Calculated properties

According to r2SCAN, NiPtGa$_{2}$ (space group C2/m, monoclinic) has a V$_{zz}$(Ni) of -2.27 ×10²¹ V/m², a nickel electric field gradient (EFG) asymmetry parameter of 0.58, a magnitude of the Ni quadrupole coupling constant of 8.90 MHz and a max. NQR freq. (Ni) of 4.69 MHz.
According to r2SCAN, NaFe$_{4}$Sb$_{12}$ (space group Im$\bar{3}$, cubic) has a V$_{zz}$(Na) of 0.00 ×10²¹ V/m², a V$_{zz}$(Fe) of 5.57 ×10²¹ V/m², an iron electric field gradient (EFG) asymmetry parameter of 0.00, a V$_{zz}$(Sb) of -18.3 ×10²¹ V/m², an antimony electric field gradient (EFG) asymmetry parameter of 0.52 and a magnitude of the Sb quadrupole coupling constant of 240 MHz.